First-principles data

crystal, symmetry, case, experimental value, functional, remark, result
GeSe2, Fdd2, "(010) face, 21.3 Å film", -, PBE0@PBE, -, CBM depth below vacuum 3.66 eV
ScInN2, R-3m, "neutral Sc monovacancy, 28-atom cell", -, DFT-PBE, doubtful, net magnetic moment of the simulation cell (spin only) 0.477 μB; maximum site-projected spin moment 0.040 μB
chalcopyrite CuGaSe2, I-42d, -, "band gap 1.68 eV (chalcopyrite, 300 K)", DFT-HSE06, -, theoretical min. direct gap 1.117 eV
Hf8N5, P-4m2, "N-site C (site 3 of 4), 1 in 10", -, DFT-PBEsol, -, "near-Fermi-level density of states (DOS, window half-width ≈ 0.4 eV) 0.430 states/eV per atom"
Ca2SeS, P4/mmm, -, -, PET-MAD-S 1.6+D3(BJ) (machine-learned potential), -, volume 24.2 Å^3/atom
Hf2N2S, P63/mmc, "(11-20) surface, 3.6 Å film", -, DFT-PBE, -, surface energy σ 1.33 J/m²
TiNbO4, -, "(100) film, about 10 Å thick ({110} on the underlying tetragonal axes), with S for the outermost O", -, AM05, -, work function 5.23 eV
Si3Ge3N8, Pm, "neutral Si vacancy (site 1 of 3), 28-atom cell", -, r²SCAN+D3(BJ), -, theoretical widest gap in the density of states around EF 1.942 eV; theoretical energy gap between occupied and unoccupied states 0.154 eV
MgZn2O3, C2, "(100) face, 9.7 Å film", -, DFT-PBEsol, -, IP 5.59 eV
Ga2Al3As3Sb2, P1, "neutral Al on the Sb site (next to 3 Al and 1 Ga), 30-atom cell", -, DFT-PBEsol, "doubtful: the moment doesn't fit the electron count, so bands are partly filled on this k-mesh", net magnetic moment of the simulation cell (spin only) 0.665 μB; maximum site-projected spin moment 0.048 μB
LuYO3, P3m1, "Ba substituting for Lu, under +1% of biaxial strain in the (0001) plane, 1 in 6", -, DFT-PBE, -, net magnetic moment of the simulation cell (spin only) 0.920 μB; maximum site-projected spin moment 0.118 μB
Ta2Mo2CN, I-4m2, "Mo-site Ti, 1 in 10", -, DFT-PBEsol, -, "near-Fermi-level density of states (DOS, window half-width ≈ 0.4 eV) 0.508 states/eV per atom"
beta1-NiZn, -, "(110) face, 7.5 Å film", -, DFT-r2SCAN, -, work function 4.54 eV
TaNbN2, Imm2, "(100) face, 4.4 Å film", -, DFT (LDA), -, surface energy σ 3.55 J/m²
InGaAs2, Cm, "(010) face, 8.3 Å film", -, DFT-PBEsol, -, avg. NN distance rNN 2.498 angstrom; slab thickness between the outermost nuclei 6.914 angstrom; minimum interatomic distance 2.437 angstrom
Si2GeSn, P3m1, "(11-20) face, 6.1 Å film, hydrogen-capped", -, DFT-r2SCAN, -, IP 5.21 eV
6H-ZnS, -, "(10-10) face, 10.9 Å film", "ZnS (zincblende, F-43m): electron affinity 3.9 eV", HSE06@PBE, -, CBM depth below vacuum 3.73 eV
NbWS4, P-6m2, "Nb-site vanadium, 1 in 4", -, DFT (LDA), -, "near-Fermi-level density of states (DOS, window half-width ≈ 0.4 eV) 0.375 states/eV per atom; net magnetic moment of the simulation cell (spin only) 0.002 μB; maximum site-projected spin moment 0.001 μB"
HfZrSn3S5Se5, P3m1, -, -, PBE+D3(BJ), -, average electron effective mass 0.59 mₑ
ThCr2Si2, I4/mmm, "Zr substituting for Th, 1 in 5", -, DFT-r2SCAN, -, "near-Fermi-level density of states (DOS, window half-width ≈ 0.4 eV) 0.486 states/eV per atom; net magnetic moment of the simulation cell (spin only) 0.000 μB; maximum site-projected spin moment 2.715 μB"
PtNiSi2, P4mm, "(110) face, 6.9 Å film", -, DFT-PBEsol, doubtful, work function 4.99 eV
MgGeN2, P3m1, "(11-20) surface, 8.0 Å film", -, HSE06@PBE, -, CBM depth below vacuum 3.75 eV
HfSe2, -, sheet, -, DFT-PBEsol, -, IP 5.46 eV
CoPdNiSi6, P3m1, "Ni-site Ru, 1 in 4", -, DFT-r2SCAN, doubtful, "near-Fermi-level density of states (DOS, window half-width ≈ 0.4 eV) 0.219 states/eV per atom"